DFT results

Formula; Space group; Case; Theory; Result
Mo1 Se2; -; isolated sheet, -1.2% uniaxial strain in its plane, at right angles to a shortest lattice vector; HSE06@PBE; electron affinity χ 3.42 eV
TlAlPAs; R3m; -; PBEsol+D3; mean atomic volume 24.7 Å3/atom